Simulation summary

Task: estimate the PET-OMAD-S (machine-learned potential) result for ordered In<sub>0.5</sub>Ga<sub>0.5</sub>Se<sub>0.5</sub>S<sub>0.5</sub> (No. 4) (2:2 superlattice).
Answer: arithmetic mean of the Voigt and Reuss shear moduli 19.88 GPa, Hill-averaged Young's modulus 48.80 GPa, Hill-averaged Poisson ratio 0.228, polycrystalline longitudinal elastic wave velocity v<sub>l</sub> 3.224 km/s, S-wave velocity of the polycrystalline material 1.915 km/s and elastic Debye temperature θ<sub>D</sub> 223.2 K

Q: What does SevenNet-0 (machine-learned potential) give for Fe<sub>2</sub>Pt<sub>3</sub>PdNi<sub>2</sub> (No. 25)?
A: The formation enthalpy is -0.09 eV atom⁻¹.

Q: What does DFT-PBEsol give for YHO<sub>2</sub> (No. 11)?
A: The volume per atom is 10.8 Å³ per atom.

Task: estimate the PBE+D3 result for InGaAl₄P₂As₄ (Pmm2) (periodic 1/1 multilayer).
Answer: m<sub>e</sub>* 0.11 m_0

Q: What does MACE-MPA-0 (machine-learned potential) give for RuCo<sub>4</sub> (No. 12)?
A: The volume per atom is 11.6 Å³ per atom.

Q: What does revPBE+D3(BJ) give for a free-standing 2D crystal of Sb<sub>2</sub>Se<sub>3</sub> (parallel-stacked bilayer with Se directly above non-interfacial Se)?
A: The theoretical lowest direct band-gap energy E<sub>dir</sub> is 0.356 eV.

Q: What does DFT-PBEsol give for Mg<sub>3</sub>Zn<sub>3</sub>SSe<sub>5</sub> (No. 8) (1:1 superlattice)?
A: The formation enthalpy is -0.94 eV atom⁻¹.

Task: estimate the PBE+D3(BJ) result for a free-standing 2D crystal of SiSSe (bilayer, one layer rotated by 180°, Se directly above Se).
Answer: binding energy per unit area between the two layers 0.346 J m⁻²

Task: estimate the DFT-PBEsol result for ordered Cd<sub>0.5</sub>Mg<sub>0.5</sub>O (No. 115).
Answer: hole eff. mass (directional harmonic avg.) 0.602 m_0, arithmetic mean of the Voigt and Reuss shear moduli 28.71 GPa, Hill-averaged Young's modulus 79.33 GPa, c<sub>11</sub> 165.6 GPa, c<sub>12</sub> 63.84 GPa and c<sub>13</sub> 103.0 GPa

Q: What does hybrid DFT (HSE06) give for Zn<sub>3</sub>Cd<sub>3</sub>S<sub>2</sub>Se<sub>2</sub>Te<sub>2</sub> (No. 7) (2:2 superlattice)?
A: The theoretical energy band gap is 1.57 eV.

Task: estimate the DFT-PBE result for Sc<sub>2</sub>PBi (No. 166).
Answer: average DOS within approximately ±0.4 eV of the Fermi level 0.489 states/eV per atom

Q: What does DFT (LDA) give for a free-standing 2D crystal of VSSe (parallel-stacked bilayer, Se on top of S)?
A: The average DOS within approximately ±0.2 eV of the Fermi level is 0.809 states/eV per atom, the spin polarization P close to the Fermi level is 1.07 % and the largest atomic spin magnetic moment is 0.298 Bohr magnetons.

Q: What does DFT (LDA) give for a sheet of GaSe?
A: The electron affinity χ is 3.90 eV.

Task: estimate the MACE-MPA-0 (machine-learned potential) result for Hf<sub>2</sub>PdZn (No. 123).
Answer: formation enthalpy -0.41 eV atom⁻¹

Task: estimate the PBE+D3(BJ) result for 6R-TaSe2 (R3m).
Answer: crystal density 8.957 g/cm3, average nearest-neighbor distance ⟨d<sub>NN</sub>⟩ 2.593 Å, length of lattice vector a 3.433 Å, cell length c 36.92 Å and average distance between Se and its 3 nearest neighbours 2.594 Å
In experiments on it, a = 3.456 Å (6R). In experiments on TaSe2 (2H, P63/mmc), the density is 8.669 g/cm³.

Q: What does DFT-PBEsol give for Si6GeCSn4 (Pmn21) (2 + 2 superlattice)?
A: The average DOS within approximately ±0.4 eV of the Fermi level is 0.206 states/eV per atom.